Simulation summary

In-Ga-Zn oxide (amorphous, 1:1:4 metal atomic ratio), O atom (bonded to 1 In, 1 Ga and 2 Zn; 3.47 Å from the defect) at an O vacancy (charge +2; the missing O was bonded to 1 Ga and 2 Zn; nearest metals Zn at 2.1 Å, Zn at 2.3 Å, Ga at 2.9 Å, Zn at 3.1 Å and Zn at 3.2 Å) | HSE06 on r2SCAN geometries (remark: such values missed their lab check; a learned potential made the glass) | ¹⁷O quadrupolar coupling constant C_Q -1.75 MHz
t-Hf0.25Zr0.75O2:Ba (P42/nmc) with 6.25% Ba on the cation sublattice and 3.12% charge-compensating V_O on the O sublattice, stress-free, one quasi-random Zr23Hf7Ba2O62 cell | r2SCAN+rVV10 (remark: this method missed its lab check; the tetragonal cell is distorted, and is tetragonal only on average) | energy relative to the polar orthorhombic Pca2_1 phase 3.0 meV per formula unit
gas-phase silylation Hf(N(CH3)2)3Cp + SiH4 → Hf(N(CH3)2)3(SiH3) + CpH | PBE0-D3(BJ)//ωB97X-D3(BJ) (remark: not checked against measurements) | molar reaction enthalpy Δ_rH at T = 298 K 150.4 kJ/mol
am-Ga2O3, O atom (bonded to 3 Ga; 3.01 Å from the defect) at interstitial H (charge -1; as H on metal; nearest metals Ga at 1.6 Å, Ga at 2.8 Å, Ga at 2.9 Å, Ga at 3.0 Å and Ga at 3.2 Å) | LAK on r2SCAN geometries (remark: such values missed their lab check; a learned potential made the glass; usually not the lowest form at this charge) | ¹⁷O quadrupolar coupling constant C_Q 4.10 MHz
α-cristobalite SiO2 (101) with silanol number α_OH = 4.9 nm⁻² (single silanols), Mo atom (in Cl3HMoO2; bonded to 2 O and 3 Cl, and to O of the surface) of the adsorbed product of the step O-MoCl4* + H2O2 → O-MoCl3(OOH)* + HCl (earlier: MoCl5 binds at O-H and loses Cl as HCl), coverage 0.61 per nm² | HSE06 ΔSCF on r2SCAN+rVV10 geometries (remark: not checked against measurements; the product may have lower forms; about the mean of a spin-split line; functionals disagree widely; less sure for a transition metal in a compound) | Mo 3d5/2 chemical shift relative to Mo bonded to 6 C in gas-phase hexacarbonylmolybdenum(0) 4.25 eV
short-circuited Pt(111)/wurtzite AlN(0001)/Pt(111) capacitor, 8 cation planes thick, fcc Pt strained to fit the film, single domain, with 1/3 F added for each outermost cation at its top interface, polarized away from the top interface, planes counted from the interface that the polarization points away from | r2SCAN+rVV10 (remark: not checked against measurements; an interface reacted) | local density of states at the Fermi energy in cation plane 1 0.0037 per eV per cation | local density of states at the Fermi energy in cation plane 2 0.00071 per eV per cation | local density of states at the Fermi energy in cation plane 3 6.5e-05 per eV per cation | local density of states at the Fermi energy in cation plane 4 1.2e-05 per eV per cation | local density of states at the Fermi energy in cation plane 5 4.4e-05 per eV per cation | local density of states at the Fermi energy in cation plane 6 0.00031 per eV per cation
unsupported 6-cation-layer HfO2 (-111) slab cleaved from the monoclinic P21/c phase, bare, doped with 2 La for Hf and 1 O vacancy per 44 Å² cell, dopants in the second cation layer | r2SCAN+rVV10 (remark: this method missed its lab check; includes a move of the O vacancy to the surface) | seg. energy w.r.t. mid-film (negative means favorable) -0.342 eV per La
In-Ga-Zn oxide (amorphous, 1:1:2 metal atomic ratio), O atom (bonded to 2 In and 2 Zn at 2.01 to 2.18 Å), defect-free, quenched sample 8 | r2SCAN with semicore states (remark: such values missed their lab check; a learned potential made the glass) | ¹⁷O quadrupolar coupling constant C_Q -4.20 MHz
In-Ga-Zn oxide (amorphous, 4:2:3 metal atomic ratio), O atom (bonded to 2 In, 1 Ga and 1 Zn; 3.25 Å from the defect) at an O vacancy with one H 3.7 Å away (charge -1; as H on metal; the missing O was bonded to 1 In, 1 Ga and 2 Zn; the metals nearest to the vacant site are Zn at 1.6 Å, In at 2.0 Å, In at 2.2 Å, Zn at 2.3 Å and Ga at 3.0 Å) | HSE06 on r2SCAN geometries (remark: such values missed their lab check; a learned potential made the glass; it may ionize in a larger cell; metals trap two of the electrons, and in HSE06 such forms are almost never as stable as charge +1) | ¹⁷O quadrupolar coupling constant C_Q -2.98 MHz
In-Ga-Zn oxide (amorphous, 3:1:2 metal atomic ratio), O atom (bonded to 1 In, 1 Ga and 2 Zn; 3.31 Å from the defect) at an O vacancy holding two H (charge +2; as one H on metal and a hydroxyl; the missing O was bonded to 1 In and 2 Zn; nearest metals Zn at 1.9 Å, Zn at 2.0 Å, In at 2.1 Å, In at 3.3 Å and Ga at 3.4 Å) | r2SCAN meta-GGA (remark: not checked against measurements; a learned potential made the glass; without the cell's charged background, about 0.2 eV higher per unit of positive charge; with the core hole its sign may differ) | ΔE_B(O 1s, initial state) with respect to the pristine-film O average 0.58 eV | initial-state contribution to the O 1s binding energy shift, referenced to the same atom with no defect present 0.14 eV
reaction Al(Me-amd)Cl2* → AlCl2* + Me-amd* on Al/Cu-terminated θ-CuAl2(101), Me-amd: N,N'-dimethylacetamidinate | harmonic transition-state theory on rev-vdW-DF2 (remark: this method missed its lab check on barriers; a lower minimum than the products' lies just after the saddle) | base-10 logarithm of the per-site reverse rate constant in s⁻¹ at 300 °C and unit coverages 13.1
free-standing slab model of the (010) surface of polar orthorhombic Pmn2_1 HfO2 containing 6 cation layers, indexed on a 3.4 × 5.1 × 3.8 Å cell, with 2 H2O taken up on each face per 26 Å² cell | r2SCAN+rVV10 (remark: not checked against measurements) | mean cation–anion bond length in cation layer 1 (numbered from the surface, average of the two faces) 2.145 Å | mean cation–anion bond length in cation layer 2 (numbered from the surface, average of the two faces) 2.123 Å | mean cation–anion bond length in cation layer 3 (numbered from the surface, average of the two faces) 2.127 Å
ZnTe (zinc telluride), Sb_Te center, charge -1, no free-carrier scattering | r2SCAN + T-matrix and Boltzmann transport (remark: this method missed its lab check on dopants that give free carriers; the defect's scattering is probably a little low; the change in the bonds probably reaches beyond the atoms calculated) | threshold defect concentration (10% decrease in lattice thermal conductivity κ_lat, 300 K) 2.5e+20 cm^-3
NbB2 (P6/mmm), interstitial Cl, another low site, Cl next to 2 B, 1.11 Å from the nearest ideal B site | r2SCAN meta-GGA (remark: the real crystal is probably full of vacancies, unlike this ideal one) | minimum Cl-B distance 1.69 Å
amorphous Ga-Zn mixed oxide with a molar Ga-to-Zn ratio of 1:5, 12 O atoms (those within 4 Å of the defect) at an O vacancy (charge 0; the missing O was bonded to 4 Zn; nearest metals Zn at 1.6 Å, Zn at 1.7 Å, Zn at 1.9 Å, Zn at 2.4 Å and Zn at 3.1 Å) | r2SCAN meta-GGA (remark: not checked against measurements; a learned potential made the glass) | mean initial-state O 1s core-level shift (CLS) in binding energy vs. the same atoms without the defect -0.18 eV
ZnO (zinc oxide), nearest-neighbor N_O–Zn_i pair, in its lowest form at each charge | HSE06 hybrid DFT (remark: not checked against measurements) | minimum principal component of the elastic dipole tensor, charge state +2, Fermi level at the valence band maximum (positive for expansion) 13.1 eV | middle eigenvalue of the elastic dipole tensor, charge state +2, E_F at the valence band maximum (positive for lattice expansion) 15.7 eV | most positive principal value of the elastic dipole tensor for charge state +2, Fermi level pinned at the VBM (positive for an expansive defect) 17.8 eV
rutile germania, Au_Ge center, in its lowest form at each charge | DD-r2SCAN (remark: the supercell may bias an open shell's anisotropy; not checked against measurements) | formation energy sensitivity to equibiaxial tensile strain in the (001) plane for the defect with charge 0, ∂E_form/∂ε -221 meV/% | ∂E_form/∂ε for [100] uniaxial loading with free lateral relaxation, tensile strain positive, charge 0 -58 meV/%
gaseous W(CO)4(thf), name: tetracarbonyl(tetrahydrofuran)tungsten | binary-encounter-Bethe (BEB) theory on Hartree-Fock orbitals with an ωB97M-V threshold (remark: not checked against measurements) | peak electron-impact total ionization cross section (TICS) 26.9 Å² | E(σ_max) for electron-impact ionization 84 eV
surface-fluorinated monoclinic ZrO2(-111) (F coverage: 18.0 atoms/nm²), reaction Zr* + 4 F* + 2 Ga(NMe2)3(g) → Zr vacancy + ZrF2(NMe2)2(g) + 2 GaF(NMe2)2(g) at a top Zr atom (originally bonded to 6 F; already out on the surface, 6.4 Å from its lattice site), in a rebuilt form of the surface, 1.33 nm² cell | r2SCAN+rVV10 (remark: this method missed its lab check on which materials etch; the surface has many rebuilt forms, and lower ones may exist; the surface is metastable, as it has a lower form) | overall reaction energy, normalized per atom removed 3.38 eV
amorphous In-Ga mixed oxide with a molar In-to-Ga ratio of 1:1, O atom (bonded to 1 In and 2 Ga; 2.52 Å from the defect) at an O vacancy holding one H (charge +1; as H on metal; the missing O was bonded to 3 Ga; nearest metals Ga at 1.7 Å, Ga at 2.0 Å, Ga at 2.3 Å, Ga at 3.3 Å and In at 3.5 Å) | HSE06 on r2SCAN geometries (remark: such values missed their lab check; a learned potential made the glass) | ¹⁷O quadrupolar coupling constant C_Q 6.11 MHz
bare Ir(111), surface Ir atom (bonded to 9 Ir, and to 2 C of the adsorbate; 0.2 Å above the adsorbate-free surface's top heavy atom) beside intact adsorbed Ir(acac)3, coverage 0.63 per nm² | r2SCAN on r2SCAN+rVV10 geometries | Ir Bader charge (ground state) 0.05 e | final-state Bader charge of Ir, including the core-hole charge -0.10 e
a-Si:H (10% H, H12Si108 cell), reaction Si-Si + H2S → Si-SH + H-Si of one molecule with one Si-Si bond, at one 2.41 Å bond picked as typical, with the attacked Si bonded to 4 Si, and the leaving Si to 4 Si at angles of 90°, 107° and 118° to the bond | r2SCAN+rVV10 (remark: barely checked against measurements; a learned potential made the glass; some cells of the glass have a lower form; probably about 0.2 eV too low, to judge by coupled cluster on molecules) | relative TS energy ΔE_TS (w.r.t. the gas-phase reactant and guest-free glass) 1.58 eV
individual F atom on the (0001) surface of Hf | transition-state theory on PBEsol (remark: the same calculation in r2SCAN+rVV10 missed its lab check on barriers) | Γ_hop per path in the easiest direction at 25 °C 2.1e+07 s⁻¹ | Γ_hop per path in the easiest direction at 100 °C 2.5e+08 s⁻¹ | Γ_hop per path in the easiest direction at 250 °C 4.2e+09 s⁻¹ | Γ_hop per path in the easiest direction at 400 °C 2e+10 s⁻¹
α-aluminum oxide, nearest-neighbor N_O–Zr_Al pair, charge 0, atom: N with 3 Al at 1.84 to 1.94 Å and 1 Zr at 1.91 Å, part of the defect | PBEsol ΔSCF on r2SCAN geometries (remark: such values missed their lab check) | N 1s core-level binding energy shift relative to substitutional N on the O site in charge state -1 0.92 eV